Simulation summary

When the gas-phase dipolar dissociation e⁻ + Fe(CO)3(PH3) → Fe(CO)2(PH3)⁻ + CO⁺ + e⁻ is calculated with ωB97M-V//ωB97X-D3(BJ) (remark: not checked against measurements; the double hybrid and the other functionals disagree; a ground state's spin is unsure), the thermochemical threshold Eth(0 K) is 14.85 eV. We ran r2SCAN-D4//ωB97X-D3(BJ) on the gas-phase dissociative electron attachment e⁻ + Zr(OEt) → Zr + OEt⁻ (remark: not checked against measurements; an atom's spin-orbit lowering may be too small) and found that its thermochemical threshold Eth(0 K) is 3.18 eV. When the gas-phase dissociative electron attachment e⁻ + MoCl2I → MoCl2⁻ + I is calculated with ωB97M-V//ωB97X-D3(BJ) (remark: not checked against measurements), the thermochemical threshold Eth(0 K) is 0.14 eV. We ran B2GP-PLYP-D3(BJ)//ωB97X-D3(BJ) on ion-pair production in the gas phase (e + SiHBrI → SiHBr⁺ + I⁻ + e) (remark: not checked against measurements) and found that its thermochemical threshold Eth(0 K) is 7.93 eV.